When Mg2CaSr3 (P4/mmm) is calculated with HSE06, the electronic density of states near the Fermi level (within about 0.2 eV) is 0.875 states/eV per atom.
When Mo2P3 (P-6m2) ((0001) plane strained biaxially by +2.25%) is calculated with OFR2, the electronic density of states near the Fermi level (within about 0.2 eV) is 0.205 states/eV per atom, the ΔE vs. the undeformed cell is 12.58 meV per atom and the average of the two in-plane principal stresses (tension taken as positive) is 5.728 GPa.
When Rb2HgF6 (Fm-3m) is calculated with MS-PBEl (remark: doubtful: a missing or small moment may come from starting with too little spin, or none), the electronic density of states near the Fermi level (within about 0.2 eV) is 1.100 states/eV per atom.
We ran PBEsol on Pd3VTi2Ge3 (Amm2) (remark: not the ground state; doubtful) and found that its electronic density of states near the Fermi level (within about 0.2 eV) is 0.675 states/eV per atom, its shear modulus (VRH average) is 74.61 GPa, its E_VRH is 195.9 GPa, its Poisson's ratio (Voigt–Reuss–Hill average) is 0.313, its longitudinal acoustic velocity (polycrystalline average) is 5.699 km s⁻¹ and its v_t (polycrystal) is 2.974 km s⁻¹.
We ran MS0 on HfTe2 (P63mc) ((0001) plane strained biaxially by +2%) and found that its electronic density of states near the Fermi level (within about 0.2 eV) is 0.190 states/eV per atom.
When FeMnB2 (Amm2) ((001) plane strained biaxially by +4.5%) is calculated with PBEsol+SOC, the electronic density of states near the Fermi level (within about 0.2 eV) is 0.626 states/eV per atom, the largest on-site spin moment is 2.098 μB and the largest single-atom μ_orb (magnitude) is 0.034 μB.
When WAl (P4/nmm) (on the lattice of WSi) is calculated with PBEsol, the electronic density of states near the Fermi level (within about 0.2 eV) is 0.488 states/eV per atom and the average Fermi velocity is 4.509 10⁵ m/s.
We ran rMS-RPBEl on Y2NiZn (P4/mmm) and found that its electronic density of states near the Fermi level (within about 0.2 eV) is 0.635 states/eV per atom.
When SnMg4Sb (P4/mmm) is calculated with vdW-DF2 (remark: doubtful), the electronic density of states near the Fermi level (within about 0.2 eV) is 0.435 states/eV per atom.
We ran rev-vdW-DF2 on Hf3ScN2S2 (P3m1) and found that its electronic density of states near the Fermi level (within about 0.2 eV) is 0.358 states/eV per atom.
When In2GaAsBi2 (I-4m2) is calculated with r²SCAN+SOC, the electronic density of states near the Fermi level (within about 0.2 eV) is 0.080 states/eV per atom.
We ran PBEsol on SnV4N2Se (P-6m2) and found that its electronic density of states near the Fermi level (within about 0.2 eV) is 0.927 states/eV per atom, its DOS spin polarization near E_F is 10.03 %, its shear modulus (VRH average) is 49.15 GPa, its E_VRH is 133.7 GPa, its elastic constant C11 is 198.3 GPa and its elastic constant C12 is 143.9 GPa.
We ran r²SCAN on Ca2N2S (C2/c) (+0.8% uniaxial strain parallel to [010]) and found that its electronic density of states near the Fermi level (within about 0.2 eV) is 0.480 states/eV per atom, its ΔE vs. the undeformed cell is 0.257 meV per atom and its uniaxial stress (tension positive) is 0.533 GPa.
We ran LDA on Cd2SSe (I41/amd) (-0.75% biaxial strain in the (001) plane) and found that its electronic density of states near the Fermi level (within about 0.2 eV) is 0.279 states/eV per atom, its ΔE vs. the undeformed cell is 1.185 meV per atom and its average of the two in-plane principal stresses (tension taken as positive) is -1.248 GPa.
When CuTi3 (Pm-3n) (at the lattice parameters of Ti3Pd) is calculated with LDA, the electronic density of states near the Fermi level (within about 0.2 eV) is 1.292 states/eV per atom.
We ran LDA on ScY2Ag (P4/mmm) and found that its electronic density of states near the Fermi level (within about 0.2 eV) is 1.520 states/eV per atom and its average Fermi velocity is 2.258 10⁵ m/s.
We ran r²SCAN on Ga3Rh2Pd (P4/mmm) and found that its electronic density of states near the Fermi level (within about 0.2 eV) is 0.351 states/eV per atom, its Drude ħω_p (rms average over x, y and z) is 5.157 eV, its Drude ħω_p (ab-plane component) is 4.620 eV, its ω_p ∥ c is 6.091 eV, its ⟨ρλ⟩ (orientational average) is 14.46 10⁻¹⁶ Ω m² and its (ρλ)_ab is 16.97 10⁻¹⁶ Ω m².
We ran HISS on ZnNb2 (I4/mcm) and found that its electronic density of states near the Fermi level (within about 0.2 eV) is 0.541 states/eV per atom.
When Sn7Ge (Cm) (at p = 6 GPa) is calculated with SOGGA, the electronic density of states near the Fermi level (within about 0.2 eV) is 0.080 states/eV per atom.
We ran mBEEF on Co3NiGeSi3 (R3) and found that its electronic density of states near the Fermi level (within about 0.2 eV) is 0.381 states/eV per atom.
When Pt2Zr4CN (P-3m1) is calculated with r²SCAN+SOC, the electronic density of states near the Fermi level (within about 0.2 eV) is 0.691 states/eV per atom.
We ran HISS on AlHf4AsN2 (P-6m2) and found that its electronic density of states near the Fermi level (within about 0.2 eV) is 0.255 states/eV per atom.
When Au2YMg2 (I4/mmm) is calculated with LAK, the electronic density of states near the Fermi level (within about 0.2 eV) is 0.501 states/eV per atom.
When AlNbZrC (P-3m1) is calculated with r²SCAN, the electronic density of states near the Fermi level (within about 0.2 eV) is 0.328 states/eV per atom and the energy per atom referenced to the P63mc structure is 25.41 meV per atom.
We ran r²SCAN+rVV10 on TaHfSe2Te2 (P-3m1) and found that its electronic density of states near the Fermi level (within about 0.2 eV) is 0.439 states/eV per atom.
When NiPdO2 (R-3m) ((0001) plane strained biaxially by +0.5%) is calculated with LDA, the electronic density of states near the Fermi level (within about 0.2 eV) is 0.615 states/eV per atom, the average Fermi velocity is 3.136 10⁵ m/s, the ΔE vs. the undeformed cell is 0.429 meV per atom and the average of the two in-plane principal stresses (tension taken as positive) is 1.658 GPa.
We ran AM05 on SnGe3 (R-3m) (+3% uniaxial strain along [11-20]) and found that its electronic density of states near the Fermi level (within about 0.2 eV) is 0.069 states/eV per atom, its ΔE vs. the undeformed cell is 6.243 meV per atom and its uniaxial stress (tension positive) is 2.563 GPa.
When TaWMoSi6 (Fmm2) is calculated with TM, the electronic density of states near the Fermi level (within about 0.2 eV) is 0.273 states/eV per atom.
When AlCuNi2 (I4/mmm) is calculated with r²SCAN+rVV10, the electronic density of states near the Fermi level (within about 0.2 eV) is 0.305 states/eV per atom, the average Fermi velocity is 7.082 10⁵ m/s, the Drude ħω_p (rms average over x, y and z) is 6.173 eV, the Drude ħω_p (ab-plane component) is 5.120 eV, the ω_p ∥ c is 7.867 eV and the ⟨ρλ⟩ (orientational average) is 9.753 10⁻¹⁶ Ω m².
When InGa4N4Sb (R3m) is calculated with HSE06 (remark: doubtful), the electronic density of states near the Fermi level (within about 0.2 eV) is 0.082 states/eV per atom.
We ran HSE03 on InCaGe (C2/m) and found that its electronic density of states near the Fermi level (within about 0.2 eV) is 0.250 states/eV per atom.
We ran PBEsol on Au5Pt (Cmmm) (-3.6% (100) biaxial strain, out-of-plane dimension fixed) and found that its electronic density of states near the Fermi level (within about 0.2 eV) is 0.293 states/eV per atom, its ΔE vs. the undeformed cell is 62.28 meV per atom and its average of the two in-plane principal stresses (tension taken as positive) is -18.67 GPa.